r2SCAN+rVV10 gives polar orthorhombic (Pca21) HfO2 with Y on 6.25% of the cation sites, Si on 3.12% of the cation sites and compensating vacancies on 1.56% of the O sites (stress-free, one quasi-random Hf29Y2SiO63 cell, uniform polarization reversal with the polar and spacer layers swapping roles) (remark: this method missed its lab check; includes an atom's hop to another site; another path to the same state is lower; real films switch at far lower fields) an Ec (intrinsic, max. path slope, forward) of 17.2 MV/cm and an Ec (intrinsic, max. path slope, backward) of 12.3 MV/cm. transition-state theory on RPBE//r2SCAN+rVV10 predicts that the reaction H2O(g) → OH* + H* (dissociative adsorption) at the two atoms of one dimer (bare Ge and bare Ge) on Ge(001)-(2×1):H surface, apart from the reacting sites (2.56 nm² cell) (remark: r2SCAN+rVV10 missed its lab check on barriers) has a log10 of the gas-surface reaction rate in s⁻¹ per free site at a reactant gas pressure of 1 Torr and 300 °C of -2.7, a log10 of the gas-surface reaction rate in s⁻¹ per free site at a reactant gas pressure of 1 Torr and 400 °C of -2.0 and a log10 of the gas-surface reaction rate in s⁻¹ per free site at a reactant gas pressure of 1 Torr and 500 °C of -1.4. optB88-vdW//rev-vdW-DF2 gives an adlayer of IrCp on Al/Ir-terminated IrAl(110) (1.02 nm² cell) (remark: not checked against measurements) a mean formation energy per adsorbate at 1.0 per nm², against Ir(s), CH₄(g) and H₂(g) of 5.34 eV, a mean formation energy per adsorbate at 2.0 per nm², against Ir(s), CH₄(g) and H₂(g) of 5.45 eV, a mean formation energy per adsorbate at 2.9 per nm², against Ir(s), CH₄(g) and H₂(g) of 5.45 eV and a mean formation energy per adsorbate at 3.9 per nm², against Ir(s), CH₄(g) and H₂(g) of 5.51 eV. r²SCAN gives W replacing Ti at the peak of the γ-surface path for a 1/2[11̄0] displacement on (110) in TiN (titanium mononitride) [Fm3̄m, cubic] a Q_Bader(W), site nearest the fault plane of 1.50 e, a d_min(W–X) at the site nearest the fault plane, X = any neighboring atom of 2.002 Å, a Bader charge of W far from the fault of 1.76 e, a nearest-neighbor distance of W far from the fault of 2.147 Å and a ΔV_rel at a site remote from the fault plane of 1.0 Å³. r2SCAN+rVV10//rev-vdW-DF2 gives Al–H bond cleavage in AlH(N(CH₃)₃)* to form Al(N(CH₃)₃)* and H* on Mo(110) (remark: this method puts whole depositions too far uphill) a reaction energy with each species adsorbed separately of -0.23 eV. transition-state theory on rev-vdW-DF2//r2SCAN+rVV10 predicts that the reaction Ge-H* + aniline → Ge-NHPh* + H2 on 2×1 reconstruction of the Si₀.₅Ge₀.₅ (100) surface terminated with one hydrogen per dimerized atom (1.22 nm² cell, gas at 10 Pa) (remark: this method missed its lab check on sticking probabilities; from a constrained structure, not a true saddle; one random arrangement of the alloy; with estimated vibrations) has a log10 of the first-order rate constant for reaction of the adsorbed species, in s⁻¹, at 250 °C of -6.4. HSE gives a vacancy of O next to a vacancy of Si in HfSiO4 [I41/amd] (charge -1, spin 1/2, about C1 symmetry, nucleus: O with 2 Hf at 1.92 to 1.99 Å, 2.58 Å from the atom with the most spin) (remark: this charge is never the stable one) a p-projected spin magnetization within the atom's PAW sphere of 0.019 electrons. RPBE on r2SCAN geometries gives Si on Ru's site in RuAl [Pm-3m] (remark: not checked against measurements) a solution energy of Si relative to bulk Si and bulk Ru of 0.73 eV. HSE gives a Cu substitutional on Zn (Cu_Zn) in ZnO (zinc(II) oxide) (charge +1, spin 1, about C1 symmetry, nucleus: Zn with 4 O at 1.95 to 2.05 Å, 3.22 Å from the atom with the most spin) a ⁶⁷Zn quadrupolar coupling constant CQ of 16.0 MHz, a η of 0.04, a Voronoi spin population of the atom of 0.004 electrons, a local s-channel spin population (PAW-sphere projection) of -0.002 electrons and a d contribution to the site's PAW-sphere spin magnetisation of 0.006 electrons. PBEsol (partly with r2SCAN force constants) + T-matrix and Boltzmann transport predicts that an As substitutional on O (As_O) in β-gallia [C2/m, monoclinic] (threefold (two tetrahedral Ga neighbors) O site, charge +1, no free-carrier scattering, 1e20 defects/cm³) (remark: the same calculation in r2SCAN missed its lab check on dopants that give free carriers) has an average mass-only phonon-defect scattering rate at 1.5 THz of 0.37 ns⁻¹, an average mass-only phonon-defect scattering rate at 2 THz of 1.7 ns⁻¹, an average mass-only phonon-defect scattering rate at 3 THz of 27 ns⁻¹, an average mass-only phonon-defect scattering rate at 4 THz of 15 ns⁻¹ and an average mass-only phonon-defect scattering rate at 6 THz of 24 ns⁻¹. r2SCAN+rVV10 on rev-vdW-DF2 geometries predicts that an ordered monolayer of the thiol C12H10S (R-SH → RS* + H*, R = biphenyl-4-yl, H* on a surface anion) on bare m-HfO₂(001) surface (3.79 molecules per nm², 2 per cell) (remark: this kind of calculation missed its lab check; such changes were mostly too negative) has a coating-induced vacuum level shift without band bending of -1.26 eV. PBE0-D3(BJ)//ωB97X-D3(BJ) predicts that ion-pair production in the gas phase (e + BHBr → BH⁺ + Br⁻ + e) (remark: not checked against measurements) has a thermochemical threshold at 0 K of 10.27 eV.